First-principles data

PBEsol gives ilmenite CdO3Ti a total energy with respect to the Imma structure of -40.46 meV atom⁻¹.
PBEsol gives cubic Cd2O4Sn (remark: doubtful: it includes the strain energy of another functional's geometry) a total energy with respect to the Imma structure of 102.7 meV atom⁻¹.
r2SCAN gives orthorhombic perovskite BaO3Pb (starting from the C2/m structure) (remark: doubtful: it includes the strain energy of another functional's geometry) a total energy with respect to the Imma structure of -0.01 meV atom⁻¹.
r2SCAN predicts that O3RuSr (No. 63) (remark: doubtful: it includes the strain energy of another functional's geometry) has a total energy with respect to the Imma structure of 89.10 meV atom⁻¹.
PBE predicts that rhombohedral LaAlO3 (R-3c) (remark: doubtful: it includes the strain energy of another functional's geometry) has a total energy with respect to the Imma structure of -0.07 meV atom⁻¹.
PET-MAD-S 1.6 (machine-learned potential) gives MgF2 (Imma) (started as C2/m) a total energy with respect to the Imma structure of 0.00 meV atom⁻¹.
LDA gives PbHfO3 (I4/mcm) (remark: doubtful: it includes the strain energy of another functional's geometry) a total energy with respect to the Imma structure of 3.47 meV atom⁻¹.
PBEsol gives high quartz (O2Si) a total energy with respect to the Imma structure of 0.44 meV atom⁻¹.
EAM (force field) predicts that MoW (No. 65) has a total energy with respect to the Imma structure of -4.09 meV atom⁻¹.
MACE-MPA-0 (machine-learned potential) gives tetragonal perovskite O3SrZr a total energy with respect to the Imma structure of 7.22 meV atom⁻¹.
r2SCAN+SOC gives Ca3GeS (No. 62) (remark: doubtful: it includes the strain energy of another functional's geometry) a total energy with respect to the Imma structure of -64.90 meV atom⁻¹.
LDA gives MgO4Sn2 (No. 12) a total energy with respect to the Imma structure of 36.22 meV atom⁻¹.